DFT results

Y7Ni2TeSe in Imm2 (+1% uniaxial strain along [001]) was studied in PBEsol, where its calculated band gap equals 0.0 eV.
Within LDA, Al2BAs3 in Imm2 (+2.25% shear strain between [001] and [100]) is found to have a calculated band gap of 0.6 eV.
CsScS2 in P63/mmc, no. 194 was studied in PBEsol+SOC, where its calculated band gap equals 1.5 eV.
Within SCAN+rVV10, CrFe2Ni5 in I4/mmm, no. 139 (under biaxial strain of -3% in the (001) plane, other dimensions fixed) is found to have a calculated band gap of 0.0 eV.
SnC in P-4m2, no. 115 was studied in LAK, where its calculated band gap equals 0.0 eV.
Within MS1, FeCuC5N6O in I4mm (+1.6% biaxial strain in the (110) plane) is found to have a calculated band gap of 1.9 eV.
Within r2SCAN, Cu2CdSnSe3Te in Ama2 is found to have a calculated band gap of 0.0 eV.
PtS in Fm-3m, no. 225 was studied in rSCAN, where its calculated band gap equals 0.0 eV. Experiment gives PtS (tetragonal, B17, P42/mmc) a band gap of 0.64 eV (polycrystal, thermal gap, p-type).